Computed values

Crystal & Theory & Remark & Result \\
\hline
dissociation step C2_ads → 2 C$_{ads}$ on Ru(0001) & harmonic transition-state theory on rev-vdW-DF2 & this method missed its lab check on barriers & log10 of the rate constant of the forward reaction in s⁻¹ at 200 °C 1.1; log10 of the rate constant of the forward reaction in s⁻¹ at 300 °C 3.2; log10 of the rate constant of the forward reaction in s⁻¹ at 400 °C 4.6; log10 k$_b$ (s⁻¹ per site, unit coverages) at 300 °C -3.2 \\
CHCCHCHCC* + O* -> CCCHCHCC* + OH* on Mo (110) & harmonic transition-state theory on RPBE//rev-vdW-DF2 & - & log₁₀(k$_1$/s⁻¹), forward step, per site with θ = 1 for each adsorbed reactant, T = 200 °C -5.9; log₁₀(k$_1$/s⁻¹), forward step, per site with θ = 1 for each adsorbed reactant, T = 300 °C -2.6; log₁₀(k$_1$/s⁻¹), forward step, per site with θ = 1 for each adsorbed reactant, T = 400 °C -0.2; log10 k$_b$ (s⁻¹ per site, unit coverages) at 300 °C 7.7 \\